Simulation summary

## tetragonal BaTiO3 (P4mm), interstitial F
DD-RSH-CAM results
remark: the perfect host is probably unstable at 0 K; the guest may have taken a host atom's site; this charge state isn't settled
r_min(F–Ti), charge state q = +3: 2.13 Å